Sr₃Ga₂SnSi (space group Imm2) | r2SCAN+SOC | average volume per atom 28.9 Å³/atom